Computed values

crystal, theory, remark, Cahill–Pohl κ_min at room temperature [W/mK], Cahill minimum lattice thermal conductivity κ_min at high temperature [W/mK], compressional wave velocity [km/s], shear sound velocity [km/s]
"amorphous Ca–O–Al–Si–Mg (20.1 at.% Ca, 56.1 at.% O, 18.7 at.% Al, 2.7 at.% Si and 2.4 at.% Mg)", r²SCAN+rVV10, a learned potential made the glass, 1.1, 1.3, 6.24, 3.25
amorphous Hf20.3Si13O66.7, r²SCAN+rVV10, a learned potential made the glass, 0.92, 1.0, 4.73, 2.61
amorphous Zn74Mg15Zr11 oxide, r²SCAN+rVV10, a learned potential made the glass, 1.0, 1.1, 5.50, 2.68
amorphous Zn37.5In10O52.5, r²SCAN+rVV10, a learned potential made the glass, 0.92, 1.0, 5.08, 2.42
"amorphous SiN:H (40 at.% Si, 35 at.% N and 25 at.% H, mass density 2.355 g cm⁻³)", r²SCAN+rVV10, a learned potential made the glass, 1.4, 1.9, 8.06, 4.72
amorphous GeTeSe (atomic ratio Ge:Te:Se = 46:41:13), r²SCAN+rVV10, a learned potential made the glass; its conductivities tend to be high, 0.30, 0.30, 2.53, 1.38
amorphous carbon (mass density 2.3 g cm⁻³), r²SCAN+rVV10, a learned potential made the glass, 1.8, 3.6, 12.5, 7.23
amorphous In21.4Sn15.5O63.1, r²SCAN+rVV10, a learned potential made the glass, 0.91, 1.0, 5.07, 2.54
"amorphous SiNO (atomic ratio Si:N:O = 42:53:5, mass density 2.909 g cm⁻³)", r²SCAN+rVV10, a learned potential made the glass, 1.6, 2.3, 9.72, 5.80
amorphous Ga50Hf50 oxide, r²SCAN+rVV10, a learned potential made the glass, 0.93, 1.0, 4.89, 2.50
amorphous Ge25As14Se55Te6, r²SCAN+rVV10, a learned potential made the glass; its conductivities tend to be high, 0.27, 0.28, 2.30, 1.25
amorphous B7N3 (mass density 2.633 g cm⁻³), r²SCAN+rVV10, a learned potential made the glass, 1.9, 4.1, 12.7, 7.74
"non-crystalline SiBAlON (34.4 at.% Si, 2.3 at.% B, 1.9 at.% Al, 33.7 at.% O and 27.6 at.% N)", r²SCAN+rVV10, a learned potential made the glass, 1.4, 1.8, 7.99, 4.61
amorphous GeSbTeS (atomic ratio Ge:Sb:Te:S = 20:5:27:48), r²SCAN+rVV10, a learned potential made the glass; its conductivities tend to be high, 0.27, 0.28, 2.33, 1.28
amorphous AsTe (atomic ratio As:Te = 11:89), r²SCAN+rVV10, a learned potential made the glass; its conductivities tend to be high, 0.23, 0.23, 2.17, 1.14
amorphous SbTeSe (atomic ratio Sb:Te:Se = 33:35:32), r²SCAN+rVV10, a learned potential made the glass; its conductivities tend to be high, 0.25, 0.25, 2.25, 1.19
non-crystalline Si-Ti-O (cation ratio Si:Ti = 95:5), r²SCAN+rVV10, a learned potential made the glass; the cells have voids, 1.0, 1.2, 5.79, 3.52
amorphous Zn13.4Sn10.5In8.5Ga8.1O59.4, r²SCAN+rVV10, a learned potential made the glass, 0.93, 1.0, 5.07, 2.55
amorphous Hf24.4La16.2O32.1N27.3, r²SCAN+rVV10, a learned potential made the glass, 0.73, 0.79, 4.33, 2.21
amorphous Si19.7La12.2Zr7.5O37N23.7, r²SCAN+rVV10, a learned potential made the glass, 0.96, 1.1, 5.45, 2.90
amorphous In30.8Hf7.7O61.5, r²SCAN+rVV10, a learned potential made the glass, 0.87, 0.96, 4.85, 2.43
amorphous GeAsSe (atomic ratio Ge:As:Se = 35:30:35), r²SCAN+rVV10, a learned potential made the glass; its conductivities tend to be high, 0.37, 0.38, 2.86, 1.60
amorphous Sn20.8Ga7.9Al7.2O64.2, r²SCAN+rVV10, a learned potential made the glass, 1.1, 1.2, 5.65, 2.98
amorphous Si69Ba31 oxynitride with 50% N, r²SCAN+rVV10, a learned potential made the glass, 0.93, 1.1, 5.46, 3.04
amorphous Sn18.8Ga10.1In7.2O63.8, r²SCAN+rVV10, a learned potential made the glass, 0.99, 1.1, 5.39, 2.76
"amorphous Si:H (58 at.% Si and 42 at.% H, mass density 1.839 g cm⁻³)", r²SCAN+rVV10, a learned potential made the glass, 0.99, 1.1, 5.82, 3.34
amorphous Ta14Te17.1O69, r²SCAN+rVV10, a learned potential made the glass, 0.63, 0.66, 3.43, 1.95
amorphous SbTe (atomic ratio Sb:Te = 56:44), r²SCAN+rVV10, a learned potential made the glass; its conductivities tend to be high, 0.25, 0.25, 2.28, 1.23
amorphous SbS (atomic ratio Sb:S = 57:43), r²SCAN+rVV10, a learned potential made the glass; its conductivities tend to be high, 0.31, 0.32, 2.56, 1.40
amorphous Zr18.8La9.4Ti6.6O65.1, r²SCAN+rVV10, a learned potential made the glass, 0.95, 1.1, 5.44, 2.77
amorphous As31Ge31S38, r²SCAN+rVV10, a learned potential made the glass; its conductivities tend to be high, 0.43, 0.44, 3.18, 1.79
amorphous Zr16.7La9.1Si4.9Ti4.2O65.2, r²SCAN+rVV10, a learned potential made the glass, 0.97, 1.1, 5.46, 2.80